DFT results

Calculations on the band of the symmetric Si-H stretch of SiH3 bonded to Si (one mode per cell) at the reacting site after the step SiH4(g) → SiH3* + H* (at the two atoms of one dimer (bare Si and bare Si)) on clean Si0.5Ge0.5(001)-2×1 (2.5 nm² surface cell) with r2SCAN+rVV10 (remark: the product may have lower forms) yield a mean internuclear distance r of the bonds taking part in the stretch of 1.487 Å and a longitudinal Cartesian force constant between the bonded atoms of 16.5 eV/Å². Calculations on a hydroxyl's O at interstitial H (charge -1; with two electrons trapped on metals) in amorphous 1:3:6 indium-gallium-zinc oxide with HSE06 on r2SCAN geometries (remark: such values missed their lab check; a learned potential made the glass; some sites may ionize in a larger cell; some sites include a lasting rearrangement of the glass; most sites are probably less stable than at charge +1) yield a mean absolute ¹⁷O NQCC (C_Q) of 16 oxygen sites of 5.50 MHz, a smallest absolute ¹⁷O NQCC (C_Q) of 16 oxygen sites of 3.96 MHz, a ¹⁷O NMR quadrupolar coupling magnitude abs(C_Q), highest of 16 sites of 7.58 MHz, a spread (1 s.d.) in the absolute value of the nuclear quadrupole coupling constant C_Q of ¹⁷O among 16 sites of 1.01 MHz, a mean absolute ¹⁷O NQCC (C_Q) for the 6 sites with a first coordination shell of 1 Ga and 2 Zn of 5.05 MHz and a size of the quadrupole coupling C_Q of ¹⁷O (mean over the 3 sites where it's bonded to 2 Zn) of 5.69 MHz. With a collision-limit estimate on ωB97M(2)//PBE0-D3(BJ), we obtain for the gas-phase reaction RhCp(C4H6) → RhCp + butadiene (C4H6: butadiene) (remark: not checked against measurements) an upper-limit estimate of log10(k∞ / s⁻¹) at T = 200 °C of -20.0, an upper-limit estimate of log10(k∞ / s⁻¹) at T = 300 °C of -13.0 and an upper-limit estimate of log10(k∞ / s⁻¹) at T = 400 °C of -8.1. With transition-state theory on r2SCAN+rVV10, we obtain for the reaction O-H* + Hf(NMe2)4 → O-Hf(NMe2)3* + HNMe2 (Hf(NMe2)4 = tetrakis(dimethylamido)hafnium) at a full inhibitor layer of bis(dimethylamino)dimethylsilane (bound by SiMe2(NMe2)2 + H* → SiC4H12N* + C2H7N; 2.0 per nm²) on β-Si₃N₄(0001) with 6.0 OH/nm² and 6.0 NH/nm² (1.50 nm² supercell, gas pressure 10 Pa) (remark: not checked against measurements; a higher saddle may lie on the way; from a constrained structure, not a true saddle; the slab has a lower form; with estimated vibrations) an Arrhenius activation energy Ea with the adsorbed state as initial state, T = 250 °C of 2.17 eV, a log10 of the first-order pre-exponential factor for reaction of the adsorbed species in s⁻¹ at 250 °C of 12.4, a log10 of the first-order rate constant for reaction of the adsorbed species, in s⁻¹, at 250 °C of -8.5 and a log10 γ (γ = reaction probability per collision) at 250 °C of -23.2. Calculations on Cu2 cluster adsorbed on clean TiC(100) (lowest-lying isomer found, unreacted with the support) with r2SCAN+rVV10 (remark: this method missed its lab check) yield an energy released per atom when isolated adatoms aggregate into the cluster (positive if exothermic) of 0.38 eV, a detachment energy of one atom to an isolated adatom of 0.76 eV, an E_form per atom (vs. bulk metal) of 1.14 eV and an Eb/n relative to isolated gas-phase atoms (positive = bound) of 3.00 eV. Calculations on gaseous SrI⁻ (singlet, anion of: strontium monoiodide) with ωB97X-D3(BJ) yield a r(Sr-I) of 2.965 Å. With RPBE//rev-vdW-DF2, we obtain for the reaction Al(CH3)(Cp)* → Al(CH3)* + (Cp)* on Al-terminated RuAl(100) an energy barrier for the surface reaction from the adsorbed initial state of 0.42 eV. Calculations on the reaction Rh(cod)(Cp)* → Rh(Cp)* + cod* on Rh(111) precovered with 3.8 NH per nm² (1.57 nm² cell, cod: 1,5-cyclooctadiene) with optB88-vdW//rev-vdW-DF2 (remark: the same calculation in rev-vdW-DF2 missed its lab check on clean surfaces' barriers; DFT didn't follow the whole path; it binds differently on the clean surface; the clean surface's value is doubtful) yield a change in transition-state energy from the clean surface, with both energies relative to the gas of 0.69 eV. With LC-ωPBE-D3(BJ)/SMD//B3LYP-D4 with no outer waters, we obtain for the aqueous equilibrium [Ni(H2O)6]²⁺ + C2H2O2S²⁻ ⇌ [Ni(C2H2O2S)(H2O)4] + 2 H2O (ligand, in any protonation state: thioglycolate) (remark: the same calculation in ωB97M-V/SMD missed its lab check; the method's mean absolute error on like measurements is 8.8 log units) a decadic logarithm of the complexation constant at 25 °C of 25.6. With ωB97X-D3(BJ), we obtain for gaseous Mo(OSi(CH3)(OSiH3)2)(OH)F4 a magnitude of the dipole moment of 1.87 D. Calculations on a Ga atom (bonded to 5 O at 1.81 to 2.14 Å) in a-InGaZnO₄ model prepared by cooling at 270 K/ps (quenched, defect-free, sample ID 5) with LAK on r2SCAN geometries (remark: such values missed their lab check; a learned potential made the glass) yield a C_Q(⁷¹Ga) of -24.7 MHz. With ωB97M-V/SMD//B3LYP-D4, we obtain for Sn-O bond breaking by HCl(aq) in SnO₂ modeled as a Sn(OH)₃-OSn(OH)₃ cluster (microsolvated by 3 additional H2O, c(preassociated etchant) = 1 mol/L, entering ligand first adds to the metal center) (remark: this method missed its lab check; includes the metal's uptake of water; the metal may hold too few waters; forms with a further bridge, which can be much lower, were left out) a ΔEel(separated reactants → reactant complex) of -171.8 kJ/mol, an electronic energy of the first saddle point (Sn–Cl bond making with H transfer) relative to the separated-reactant asymptote of -153.2 kJ/mol, an electronic energy of the intermediate (bond intact, new non-water ligand on the metal) relative to separated reactants of -204.0 kJ/mol, an electronic energy of TS2 (Sn-O bond cleavage) relative to the separated reactants of -162.2 kJ/mol and a ΔEel(separated reactants → product complex) of -172.6 kJ/mol.